{"formula": "monoclinic Nb₂Co₇", "sg": "C2/m", "case": "(001) facet, 17.5 Å thick film", "xc": "r2SCAN meta-GGA", "remark": "doubtful", "calculated band gap [eV]": 0.0}
{"formula": "orthorhombic Na₂AuCoO₄", "sg": "Amm2", "case": "(010) facet, 7.2 Å thick film", "xc": "HISS", "remark": "not the ground state", "calculated band gap [eV]": 3.6}
{"formula": "monoclinic Pb₃CdSSe₃", "sg": "Cm", "case": "(010) facet, 4.2 Å thick film", "xc": "HISS", "calculated band gap [eV]": 2.7}
{"formula": "trigonal Ag₃Cu₂Al₃", "sg": "P3m1", "case": "(11-20) facet, 7.1 Å thick film", "xc": "HSE06 hybrid DFT", "calculated band gap [eV]": 0.0}
{"formula": "trigonal HfZr₂S₆", "sg": "P-3m1", "case": "(11-20) facet, 9.4 Å thick film", "xc": "HSE06 hybrid DFT", "remark": "doubtful: the cells may differ in a second way, such as a distortion that only some of them made, so their differences needn't come from the stated change", "calculated band gap [eV]": 1.0}
{"formula": "Y6Ag4AlGa", "sg": "C2/m", "xc": "HISS", "calculated band gap [eV]": 0.0}
{"formula": "monoclinic ScSbO₄", "sg": "P2₁/c", "xc": "LAK", "calculated band gap [eV]": 3.1}
{"formula": "hexagonal RbY₂TlS₄", "sg": "P-6m2", "xc": "HISS", "calculated band gap [eV]": 3.0}
{"formula": "triclinic Rb₂TeSeS₄", "sg": "P1", "xc": "HSE06 hybrid DFT", "calculated band gap [eV]": 2.1}
{"formula": "Ca₂RhZn₃", "case": "slab cut parallel to the (10-10) plane, thickness ≈ 9 Å, indices referred to the ordered cell, Y substituted for the outermost Ca", "xc": "r2SCAN meta-GGA", "calculated band gap [eV]": 0.0}
{"formula": "monoclinic Al₂B₆P₂Sb₅As", "sg": "Cm", "xc": "r2SCAN meta-GGA", "calculated band gap [eV]": 0.0}
{"formula": "orthorhombic Sn₂GeSiO₈", "sg": "Imm2", "case": "(010) facet, 9.7 Å thick film", "xc": "HSEsol", "calculated band gap [eV]": 2.7}